Simulation summary

crystal  functional  remark  result
lone aluminum adatom at an A step on Al(111) whose edge has titanium in every second site  GGA-PBEsol  the same calculation in r2SCAN+rVV10 missed its lab check on barriers; probably depends on the cell's size; the added element's arrangement is assumed  hopping barrier on the upper terrace 0.284 eV; barrier for descending the step by a hop, from its upper edge 0.507 eV; barrier for descending the step by exchange, from its upper edge 0.102 eV; Ehrlich-Schwoebel barrier by exchange (descent saddle less terrace saddle) -0.231 eV
adsorbed Pt monomer at a type-B step (triangular microfacet) on Zn(0001)  GGA-PBEsol  the same calculation in r2SCAN+rVV10 missed its lab check on barriers  hopping barrier on the upper terrace 0.021 eV
Al adatom at a close-packed Ir(100) step  GGA-PBEsol  the same calculation in r2SCAN+rVV10 missed its lab check on barriers  hopping barrier on the upper terrace 1.123 eV; hopping barrier along the step's foot 0.767 eV; barrier for descending the step by a hop, from its upper edge 1.407 eV; Ehrlich-Schwoebel barrier by a hop (descent saddle less terrace saddle) 0.342 eV; barrier for descending the step by exchange, from its upper edge 1.767 eV; Ehrlich-Schwoebel barrier by exchange (descent saddle less terrace saddle) 0.702 eV
Al adatom at a close-packed Rh(100) step  r²SCAN+rVV10  this method missed its lab check on barriers; the program warned about an electronic state; the slab's magnetism may be an artefact  hopping barrier on the upper terrace 1.040 eV; hopping barrier along the step's foot 0.690 eV; barrier for descending the step by a hop, from its upper edge 1.333 eV; Ehrlich-Schwoebel barrier by a hop (descent saddle less terrace saddle) 0.420 eV; barrier for descending the step by exchange, from its upper edge 1.070 eV; Ehrlich-Schwoebel barrier by exchange (descent saddle less terrace saddle) 0.156 eV